Within DD-RSH-CAM, Te replacing Se (Te_Se) in Se₂Si [C2/m, #12] (sublattice concentration 1/24) is found to have a theoretical largest spacing between adjacent energy levels near the Fermi level of 3.607 eV and a theoretical energy of the lowest unoccupied state relative to the highest occupied state of 3.607 eV. In the lab, undoped Se2Si (phase not stated) shows a band gap of 2.4 eV.

The (11-20) surface of SrMg2F6 [P-31m] (7.9 Å film) was studied in PBEsol, where its ionization potential (IP) equals 8.3 eV.

Within CAM-B3LYP, Na₃O₃SV [R3c, #161] is found to have a theoretical largest spacing between adjacent energy levels near the Fermi level of 7.337 eV and a theoretical energy of the lowest unoccupied state relative to the highest occupied state of 7.337 eV.

A neutral Sn vacancy (V_Sn) in PdPt₆Sn [P4/mmm, #123] (32 atoms/cell) was studied in r²SCAN+D3(BJ)+SOC, where its average DOS within approximately ±0.4 eV of the Fermi level equals 0.985 states/eV per atom.

Within HSE06@PBE, a (112̄0) slab of MgS₂ [R3̄m, #166] (3.9 Å thick) is found to have a theoretical Eg^dir of 2.989 eV.

Within HSE06, a (101) slab of Co₂Rh [P4/nmm, #129] (10.0 Å thick) is found to have an average DOS within approximately ±0.2 eV of the Fermi level of 0.368 states/eV per atom, a spin polarization ratio near the Fermi energy of -34.87 % and a maximum local spin moment of 2.347 μB.

Within BEEF-vdW, the (100) surface of LaRuNiAs2 [P4/nmm] (4.2 Å film) is found to have an average DOS within approximately ±0.2 eV of the Fermi level of 0.923 states/eV per atom.

Within N12, MoNiAs [P-62m] is found to have an average DOS within approximately ±0.2 eV of the Fermi level of 0.836 states/eV per atom.

Within PBEsol+DMFT, a (110) slab of Ge₃Ni₂O₈ [C2/m, #12] (14.6 Å thick) is found to have a theoretical band-gap energy of 3.8 eV.

Within LDA, HfMg₃N₆Ti₂ [C2/m, #12] (remark: doubtful: it includes the strain energy of another functional's geometry) is found to have an E_f of -1.7 eV atom⁻¹.

Within SCAN0, a neutral H vacancy (next to 1 O) in K2H6CoP2O8 [C2/m] (38-atom cell) is found to have a net μ_spin per cell of 7 μB and a maximum local spin moment of 3.264 μB.

AlPd₂ScSr [I4̄m2, #119] was studied in r²SCAN, where its average DOS within approximately ±0.4 eV of the Fermi level equals 0.673 states/eV per atom.

The (100) surface of Y2S2Se [Immm] (12.0 Å film) was studied in r²SCAN, where its ionization potential (IP) equals 5.0 eV.

Within r²SCAN, As replacing Te (As_Te) in ordered Mg₀.₅Hg₀.₅Te [C2/c, #15] (sublattice concentration 1/16) (remark: doubtful: the cells may differ in a second way, such as a distortion that only some of them made, so their differences needn't come from the stated change) is found to have an average distance from the impurity site to the 3 nearest atoms of 2.574 Å and a relative change in volume per atom of 2.209 %.

SrCaPtAu [F-43m] was studied in LDA, where its average DOS within approximately ±0.2 eV of the Fermi level equals 0.473 states/eV per atom, its Fermi velocity averaged over the Fermi surface equals 6.753 10⁵ m/s, its arithmetic mean of the Voigt and Reuss shear moduli equals 31.39 GPa, its VRH-averaged elastic modulus E equals 82.36 GPa, its stiffness matrix element C11 equals 107.7 GPa and its stiffness matrix element C12 equals 55.69 GPa.

Within r²SCAN, a (110) film of TiRh8 (about 11 Å thick ({100} on the underlying cubic axes), with Pt for the outermost Rh) is found to have a work function of 5.2 eV.

A 2D sheet of I₆Li₂Te was studied in WC, where its ionization potential (IP) equals 6.4 eV.

Within r²SCAN+rVV10, a sheet of HfTiSe4 [C2/m] (2 layers) is found to have an ionization potential (IP) of 5.6 eV.

A (001) slab of Mg₄O₅V [I4/m, #87] (8.5 Å thick) was studied in r²SCAN+D3(BJ)-ATM (remark: not the ground state), where its conduction band minimum below the vacuum level equals 1.4 eV.

Within EAM (force field), a (100) slab of Ag₂Cu₃ [P4/nmm, #129] (11.5 Å thick) is found to have an E_surf of 1.2 J m⁻².

Within r²SCAN+SOC, N₄NbTaTi₂ [I4/mmm, #139] is found to have an E_f of -1.5 eV atom⁻¹.

Cs₃La₃STe₅ [Cm, #8] was studied in PET-OMAD-S (machine-learned potential), where its transverse sound velocity vt of the polycrystalline aggregate equals 1.484 km/s and its Debye temperature from elastic wave velocities equals 143.9 K.

Within LDA, a 2D sheet of Hf₂Se₇TeTi₂ [Pm, #6] (1 ML) is found to have an average DOS within approximately ±0.2 eV of the Fermi level of 0.287 states/eV per atom.

Within HSE06, a (110) film of Sr2Au2Bi (about 14 Å thick (on the ordered crystal's own axes)) is found to have a theoretical band-gap energy of 0.0 eV.

C₄HfSi₂W [P3m1, #156] was studied in HSE12s+SOC, where its theoretical band-gap energy equals 0.0 eV.

Within HSE06, CuO₂Rb [Cmcm, #63] is found to have a theoretical band-gap energy of 3.1 eV.

Within v2-sregTM, neutral Si on the In site (Si_In) in a sheet of InS₃Si (30 atoms/cell) (remark: doubtful) is found to have an ionization potential (IP) of 4.9 eV.

Neutral Rb on the Ag site (Rb_Ag) in AgRb₅Sb₂ [R3̄m, #166] (32 atoms/cell) was studied in r²SCAN, where its theoretical energy of the lowest unoccupied state relative to the highest occupied state equals 0.835 eV.

Pb substituting for Si in SrAuSi [P-6m2] (1 in 8) was studied in PBEsol+SOC, where its substitution energy equals 0.5 eV.

Within r²SCAN+rVV10+SOC, neutral Cu on the Zr site (Cu_Zr) in Cu₂Si₄TiZr [P4mm, #99] (32 atoms/cell) is found to have an average DOS within approximately ±0.4 eV of the Fermi level of 0.346 states/eV per atom.

Within r²SCAN+SOC, a neutral Y vacancy in YCu4P2 [P42/mnm] (28-atom cell, from the pure elements) (remark: doubtful: it includes the strain energy of another functional's geometry) is found to have a defect formation enthalpy ΔHf of 3.7 eV.

A neutral F vacancy (V_F) in AuCaF₄ [I4/mcm, #140] (supercell size: 24 atoms, reference: pure elements) was studied in r²SCAN+D3(BJ)-ATM+SOC, where its defect formation enthalpy ΔHf equals 2.6 eV.